First-principles data

Crystal	Space group	Case	Theory	Remark	Result
AgCuO2	C2/m	-	r2SCAN+SOC	The undoped crystal's own electrons and holes change the coefficient by 10 μV/K or more up to 10²⁰ per cm³ at 300 K, up to 10²¹ at 600 K and up to 10²¹ at 900 K, and the second set's often at heavier doping and lower temperature too. Those values, of which some even have their sign reversed, hang on the overlap, and on giving electrons and holes the same relaxation time. r2SCAN can close a real gap. HSE06 gives these bands a gap of 0.83 eV	number density of carriers of each sign without doping at room temperature 1.7e+20 cm⁻³; number density of carriers of each sign without doping at 600 K 4.6e+20 cm⁻³; number density of carriers of each sign without doping at 900 K 8.2e+20 cm⁻³
MnGa₂O₄	No. 227	temp. 300 K	r2SCAN+U	-	50% thermal conductivity accumulation frequency 61 cm^-1; 90% thermal conductivity accumulation frequency 189 cm^-1
chalcopyrite ZnGeAs₂	-	-	DFT-r2SCAN	-	mean coefficient of linear thermal expansion at 100 K 3.4 10⁻⁶/K; mean coefficient of linear thermal expansion at 200 K 6.3 10⁻⁶/K; mean coefficient of linear thermal expansion at room temperature 7.2 10⁻⁶/K; mean coefficient of linear thermal expansion at 400 K 7.5 10⁻⁶/K; mean coefficient of linear thermal expansion at 500 K 7.6 10⁻⁶/K; mean coefficient of linear thermal expansion at 700 K 7.8 10⁻⁶/K
Na₆O(SO₄)₂	No. 225	-	DFT-r2SCAN	-	1D u_rms(Na) at 298 K 0.119 angstrom; 1D u_rms(S) at 298 K 0.089 angstrom; 1D u_rms(O) at 298 K 0.119 angstrom
Mg₇NiSi₄O₁₆	No. 2	temp. 300 K	r2SCAN+U	-	median speed of heat-carrying phonons along the highest-κ direction 3.5 km/s; median phonon lifetime (heat-carrying modes, κ_max direction) 6.7 ps
Mg₆GeO₈	No. 225	-	DFT-r2SCAN	-	Mg phonon band center 344 cm^-1; Ge phonon band center 298 cm^-1; O phonon band center 471 cm^-1
Ca₂HfSnN₄	No. 10	temp. 300 K	DFT-r2SCAN	-	wavenumber below which modes carry 50% of the heat in a polycrystal with 100 nm grains 133 cm^-1; wavenumber below which modes carry 90% of the heat in a polycrystal with 100 nm grains 299 cm^-1
Ga₂Te₃	No. 44	-	r2SCAN+SOC	The undoped crystal's own electrons and holes change the coefficient by 10 μV/K or more up to 10¹⁸ per cm³ at 600 K and up to 10¹⁹ at 900 K, and the second set's often at heavier doping and lower temperature too. Those values, of which some even have their sign reversed, hang on the gap, and on giving electrons and holes the same relaxation time. r2SCAN usually makes a gap too narrow. HSE06 gives these bands a gap of 0.92 eV	σ/τ (undoped, 300 K) 0.00011 ×10¹⁸ per Ω m s; σ/τ (undoped, 600 K) 0.062 ×10¹⁸ per Ω m s; σ/τ (undoped, 900 K) 0.63 ×10¹⁸ per Ω m s